| Crystal | Method | Remark | Percentage of Ti atoms with coordination number 4 [%] | Percentage of Ti atoms with coordination number 5 [%] | Percentage of Ti atoms with coordination number 6 [%] | Percentage of Ti atoms with coordination number 7 [%] |
|---|---|---|---|---|---|---|
| amorphous In-Ti oxide (In:Ti = 5:1) | r2SCAN meta-GGA | a learned potential made the glass; not checked against measurements | 7 | 57 | 35 | 2 |